Computed values

r2SCAN gives ScSi (scandium monosilicide) [Pnma, #62] (spin-orbit: if heavy) a resistivity at 300 K of a square wire 8 nm wide in r2SCAN, with any correction for spin-orbit coupling of 15.0 μΩ cm. r2SCAN gives La3S4 [Cmmm] (spin-orbit: if heavy) a resistivity at 300 K of a square wire 8 nm wide in r2SCAN, with any correction for spin-orbit coupling of 62.0 μΩ cm. r2SCAN predicts that scandium gallium silicide (ScGaSi) [Cmcm, #63] (spin-orbit: if heavy) has a resistivity at 300 K of a square wire 8 nm wide in r2SCAN, with any correction for spin-orbit coupling of 20.4 μΩ cm. r2SCAN gives Ti4ON3 [Pm-3m, #221] a resistivity at 300 K of a square wire 8 nm wide in r2SCAN, with any correction for spin-orbit coupling of 32.2 μΩ cm, a Drude lifetime of the electrons at 300 K in r2SCAN, with any correction for spin-orbit coupling of 3.1 fs, a phonon-limited resistivity at 77 K by Ziman's formula in r2SCAN, with any correction for spin-orbit coupling of 3.14 μΩ cm, a plasma energy in r2SCAN, with any correction for spin-orbit coupling of 7.65 eV, a rise of the phonon-limited resistivity with temperature at 300 K in r2SCAN, with any correction for spin-orbit coupling of 0.395 % per K and a ratio of the highest to the lowest resistivity by direction in r2SCAN, with any correction for spin-orbit coupling of 1.00. r2SCAN predicts that RhAl3 intermetallic [P63/mmc, #194] has a resistivity at 300 K of a square wire 8 nm wide in r2SCAN, with any correction for spin-orbit coupling of 51.8 μΩ cm, a Drude lifetime of the electrons at 300 K in r2SCAN, with any correction for spin-orbit coupling of 18.6 fs, a phonon-limited resistivity at 77 K by Ziman's formula in r2SCAN, with any correction for spin-orbit coupling of 2.14 μΩ cm, a plasma energy in r2SCAN of 4.17 eV, a rise of the phonon-limited resistivity with temperature at 300 K in r2SCAN, with any correction for spin-orbit coupling of 0.376 % per K and a ratio of the highest to the lowest resistivity by direction in r2SCAN, with any correction for spin-orbit coupling of 1.27. r2SCAN gives Ca7YPd8 [Pm-3m] (spin-orbit: if heavy) a resistivity at 300 K of a square wire 8 nm wide in r2SCAN, with any correction for spin-orbit coupling of 22.0 μΩ cm. r2SCAN gives Mg3B5C [Cmmm] a resistivity at 300 K of a square wire 8 nm wide in r2SCAN, with any correction for spin-orbit coupling of 18.5 μΩ cm, a Drude lifetime of the electrons at 300 K in r2SCAN, with any correction for spin-orbit coupling of 26.2 fs, a phonon-limited resistivity at 77 K by Ziman's formula in r2SCAN, with any correction for spin-orbit coupling of 0.10 μΩ cm, a plasma energy in r2SCAN, with any correction for spin-orbit coupling of 5.37 eV, a rise of the phonon-limited resistivity with temperature at 300 K in r2SCAN, with any correction for spin-orbit coupling of 0.672 % per K and a ratio of the highest to the lowest resistivity by direction in r2SCAN, with any correction for spin-orbit coupling of 2.34. r2SCAN predicts that Y5In2O2 [Imma] has a resistivity at 300 K of a square wire 8 nm wide in r2SCAN, with any correction for spin-orbit coupling of 89.8 μΩ cm, a Drude lifetime of the electrons at 300 K of 12.0 fs, a phonon-limited resistivity at 77 K by Ziman's formula in r2SCAN, with any correction for spin-orbit coupling of 20.49 μΩ cm, a plasma energy in r2SCAN of 1.92 eV, a rise of the phonon-limited resistivity with temperature at 300 K in r2SCAN, with any correction for spin-orbit coupling of 0.360 % per K and a ratio of the highest to the lowest resistivity by direction in r2SCAN, with any correction for spin-orbit coupling of 2.31.